[rev-vdW-DF2//r2SCAN+rVV10] W(NtBu)2(NMe2)2 adsorbed on a free sheet of graphene, coverage 0.77 × 10¹⁴ cm⁻², molecular state (remark: not checked against measurements): E_slab+ads − E_slab − E_ads,free = -0.78 eV
[HSE06 on r2SCAN geometries] β-Ga2O3:Mo (C2/m) with [Mo] = 3.2×10²¹ cm⁻³ (8.33% of the Ga sites), neutral dopant in a periodic supercell, site coordinated by 6 O, undoped r2SCAN lattice parameters, without SOC (remark: not checked against measurements): calculated forbidden energy gap of the dopant-free host = 4.151 eV